Calculated properties

We ran r²SCAN on HSE06 geometries on Ga on Si's site next to O on C's site in 4H-SiC (P63mc) (4H polytype, charge 0, spin 1/2, on the hexagonal site of Si and the quasi-cubic site of C, about C1 symmetry, nucleus: C with 4 Si at 1.88 to 1.89 Å, 4.58 Å from the atom with the most spin) (remark: in a test radical the isotropic part was over 25% off the all-electron value) and found that its isotropic ¹³C hyperfine coupling a is 31.3 MHz and its axial ¹³C hyperfine coupling b (A∥ = a + 2b) is 1.28 MHz.